First-principles data

| Crystal | Symmetry | experiment | Functional | Remark | net spin moment [μB per atom] |
|---|---|---|---|---|---|
| Zn$_{4}$Ta$_{2}$O$_{9}$ | P$\bar{3}$c1, No. 165 | - | HSE06 hybrid DFT | - | 0.00 |
| Zr$_{5}$Sb$_{3}$S | P6$_{3}$/mcm, No. 193 | - | GGA-PBEsol | - | 0.00 |
| CsCuSe2 | P21/c | - | r2SCAN meta-GGA | - | 0.00 |
| Tb$_{4}$RhIn | F$\bar{4}$3m, No. 216 | - | r2SCAN meta-GGA | 4f moments left out | 0.00 |
| α-magnesium nitride | - | - | HSE06+D3 | - | 0.00 |
| Heusler Co$_{2}$VSn | - | saturation moment per atom 0.3 μB (L2_1) | r2SCAN meta-GGA | - | 0.75 |
| TlTiSbO$_{6}$ | P312, No. 149 | - | r2SCAN meta-GGA | - | 0.00 |
| KPt$_{2}$Se$_{3}$ | R$\bar{3}$m, No. 166 | - | r2SCAN meta-GGA | - | 0.00 |
| MnPt$_{12}$In$_{3}$ | P4/mmm, No. 123 | - | r2SCAN meta-GGA | the magnetic order is undecided | 0.28 |
| NaAgGa$_{2}$O$_{4}$ | I$\bar{4}$, No. 82 | - | r2SCAN meta-GGA | - | 0.00 |
| SrCa$_{2}$O$_{3}$ | P$\bar{3}$m1, No. 164 | - | HSE06 hybrid DFT | - | 0.00 |
| Tb$_{7}$Cu$_{3}$Te$_{12}$ | P31m, No. 157 | - | r2SCAN meta-GGA | 4f moments left out | 0.00 |
| Pd$_{3}$Zn$_{10}$ | Cm, No. 8 | - | r2SCAN meta-GGA | - | 0.00 |
| BaSi4O9 | P-6c2 | - | r2SCAN0 | - | 0.00 |
| Y$_{2}$CuAu | P2$_{1}$/m, No. 11 | - | r2SCAN meta-GGA | - | 0.00 |
| BaSrTi$_{2}$O$_{6}$ (BST50) | I4mm, No. 107 | - | r2SCAN+rVV10 | - | 0.00 |
| VPd12 | Im-3 | - | r2SCAN meta-GGA | - | 0.00 |
| barium monoferrite (BaFe$_{2}$S$_{4}$) | - | - | r2SCAN meta-GGA | - | 0.00 |
| SrLa$_{3}$MgAlO$_{8}$ | Amm2, No. 38 | - | HSE06 hybrid DFT | - | 0.00 |
| D8₈ Mn$_{5}$Si$_{3}$ | - | - | r2SCAN meta-GGA | - | 1.75 |
| Fe14CoGa | Cmmm | - | r2SCAN meta-GGA | - | 2.40 |
| Bi$_{2}$SnSe$_{4}$ | R$\bar{3}$m, No. 166 | - | HSE06+D3 | - | 0.00 |
| CaAg$_{3}$Ge | P4/nmm, No. 129 | - | r2SCAN+rVV10 | - | 0.00 |
| AgCu$_{2}$AsTe$_{4}$ | I$\bar{4}$, No. 82 | - | r2SCAN+rVV10 | - | 0.00 |